Simulation summary

Within HSE06 on r²SCAN geometries, an O atom (bonded to 2 In and 1 Ga; 2.72 Å from the defect) at interstitial H (charge +1; as a hydroxyl; nearest metals Ga at 2.4 Å, In at 2.6 Å, In at 2.7 Å, In at 3.4 Å and In at 3.6 Å) in non-crystalline In-Ga oxide of metal composition In:Ga = 3:1 (remark: such values missed their lab check; a learned potential made the glass) is found to have a ¹⁷O quadrupolar coupling constant C_Q of 4.54 MHz.
An O atom (bonded to 1 In, 1 Ga and 1 Zn; 2.86 Å from the defect) at an O vacancy holding one H (charge +1; as H on metal; the missing O was bonded to 1 In and 2 Ga; nearest metals Ga at 2.0 Å, In at 2.1 Å, Ga at 2.2 Å, Ga at 3.1 Å and In at 3.6 Å) in a-In–Ga–Zn–O with cation ratio In:Ga:Zn = 1:4:1 was studied in DFT-r2SCAN (remark: such values missed their lab check; a learned potential made the glass), where its ¹⁷O quadrupolar coupling constant C_Q equals 5.06 MHz and its electric-field-gradient (EFG) asymmetry η equals 0.72.
An O atom (bonded to 3 Ga at 1.83 to 2.05 Å) in non-crystalline Ga-Zn oxide of metal composition Ga:Zn = 5:1 (no defects, quench #3) was studied in HSE06 on r²SCAN geometries (remark: such values missed their lab check; a learned potential made the glass), where its ¹⁷O quadrupolar coupling constant C_Q equals 4.64 MHz.
Within DFT-r2SCAN, an O atom (of a hydroxyl; neighbours Ga at 1.93 Å (which has 5 O), In at 2.41 Å (7 O); H at 0.971 Å; 0.97 Å from the defect) at interstitial H (charge +1; as a hydroxyl; nearest metals Ga at 2.3 Å, In at 2.7 Å, Ga at 3.1 Å, In at 3.3 Å and Ga at 3.3 Å) in non-crystalline In-Ga oxide of metal composition In:Ga = 1:2 (remark: such values missed their lab check; a learned potential made the glass; the sign means little, as η is near 1) is found to have a ¹⁷O quadrupolar coupling constant C_Q of -6.33 MHz and an electric-field-gradient (EFG) asymmetry η of 0.96.
Within DFT-r2SCAN, an O atom (bonded to 2 In and 2 Zn; 2.80 Å from the defect) at an O vacancy holding two H (charge +2; as one H on metal and a hydroxyl; the missing O was bonded to 2 In and 2 Zn; nearest metals Zn at 1.9 Å, Zn at 1.9 Å, In at 2.6 Å, In at 2.9 Å and Zn at 3.3 Å) in non-crystalline In-Zn oxide of metal composition In:Zn = 1:5 (remark: such values missed their lab check; a learned potential made the glass) is found to have a ¹⁷O quadrupolar coupling constant C_Q of 2.78 MHz and an electric-field-gradient (EFG) asymmetry η of 0.71.
An O atom (bonded to 2 In and 1 Ga; 3.06 Å from the defect) at an O vacancy (charge 0; the missing O was bonded to 3 In and 1 Ga; nearest metals Ga at 1.6 Å, In at 2.0 Å, In at 2.6 Å, In at 2.6 Å and In at 3.6 Å) in amorphous In-Ga-Zn oxide (In:Ga:Zn = 3:2:1) was studied in HSE06 on r²SCAN geometries (remark: such values missed their lab check; a learned potential made the glass), where its ¹⁷O quadrupolar coupling constant C_Q equals 6.36 MHz.
Within LAK on r²SCAN geometries, an O atom (bonded to 4 Ga; 3.66 Å from the defect) at interstitial H (charge -1; as a hydroxyl; nearest metals Ga at 2.2 Å, Ga at 2.4 Å, In at 2.7 Å, In at 3.0 Å and Ga at 3.2 Å) in non-crystalline In-Ga oxide of metal composition In:Ga = 1:5 (remark: such values missed their lab check; a learned potential made the glass; metals trap two of the electrons, and in HSE06 such forms are almost never as stable as charge +1; includes a lasting rearrangement of the glass) is found to have a ¹⁷O quadrupolar coupling constant C_Q of -4.01 MHz.
An O atom (bonded to 2 Ga and 1 Zn; 2.59 Å from the defect) at interstitial H (charge -1; as H on metal; nearest metals Ga at 1.6 Å, Ga at 2.5 Å, Ga at 2.9 Å, Ga at 3.0 Å and Ga at 3.2 Å) in non-crystalline Ga-Zn oxide of metal composition Ga:Zn = 2:1 was studied in HSE06 on r²SCAN geometries (remark: such values missed their lab check; a learned potential made the glass; usually not the lowest form at this charge), where its ¹⁷O quadrupolar coupling constant C_Q equals 5.06 MHz.
Within DFT-r2SCAN, an O atom (bonded to 1 Ga and 3 Zn; 3.65 Å from the defect) at an O vacancy (charge 0; the missing O was bonded to 4 Zn; nearest metals Zn at 1.6 Å, Zn at 1.7 Å, Zn at 1.9 Å, Zn at 2.4 Å and Zn at 3.1 Å) in non-crystalline Ga-Zn oxide of metal composition Ga:Zn = 1:5 (remark: such values missed their lab check; a learned potential made the glass) is found to have a ¹⁷O quadrupolar coupling constant C_Q of 2.68 MHz and an electric-field-gradient (EFG) asymmetry η of 0.31.
An O atom (bonded to 3 In and 1 Zn; 3.71 Å from the defect) at an O vacancy holding one H (charge +1; as H on metal; the missing O was bonded to 3 In and 1 Zn; nearest metals In at 2.0 Å, Zn at 2.2 Å, In at 2.2 Å, In at 2.7 Å and Zn at 3.3 Å) in non-crystalline In-Zn oxide of metal composition In:Zn = 2:1 was studied in HSE06 on r²SCAN geometries (remark: such values missed their lab check; a learned potential made the glass), where its ¹⁷O quadrupolar coupling constant C_Q equals 3.37 MHz.
Within DFT-r2SCAN, an O atom (neighbours Zn at 1.89 Å (which has 4 O), Zn at 1.92 Å (4 O), In at 2.15 Å (5 O); 3.09 Å from the defect) at an O vacancy holding one H (charge -1; as H on metal; the missing O was bonded to 2 In and 2 Zn; nearest metals In at 2.2 Å, In at 2.3 Å, Zn at 2.4 Å, Ga at 2.9 Å and Zn at 3.0 Å) in amorphous In-Ga-Zn oxide (In:Ga:Zn = 2:1:3) (remark: such values missed their lab check; a learned potential made the glass; it may ionize in a larger cell; metals trap two of the electrons, and in HSE06 such forms are almost never as stable as charge +1) is found to have a ¹⁷O quadrupolar coupling constant C_Q of 5.15 MHz and an electric-field-gradient (EFG) asymmetry η of 0.35.
An O atom (bonded to 2 In, 1 Ga and 1 Zn; 3.90 Å from the defect) at interstitial H (charge -1; as a hydroxyl; nearest metals In at 2.6 Å, Ga at 2.8 Å, In at 2.9 Å, Ga at 3.0 Å and In at 3.1 Å) in a-In–Ga–Zn–O with cation ratio In:Ga:Zn = 2:3:1 was studied in DFT-r2SCAN (remark: such values missed their lab check; a learned potential made the glass; metals trap two of the electrons, and in HSE06 such forms are almost never as stable as charge +1; includes a lasting rearrangement of the glass), where its ¹⁷O quadrupolar coupling constant C_Q equals -3.00 MHz and its electric-field-gradient (EFG) asymmetry η equals 0.81.